Computed values

α-cristobalite SiO2(101) surface with 4.9 single silanol groups per nm², band of the bend of OH bonded to Al (mixed with the motion of the slab's own bonds; the lower in wavenumber of 2 such; one mode per cell) at the reacting site before the step Al-O-H* + Hf(NMe2)4 → Al-O-Hf(NMe2)3* + HNMe2 (earlier: AlMe3 monomer binds at O-H and loses Me as CH4, then H2O replaces the grafted group's Me with OH, releasing CH4 (twice)), in-plane cell area of 1.6 nm² by r2SCAN+rVV10 (remark: less sure, as it couples to atoms that were held) => proportion of the band due to the named motion 17 %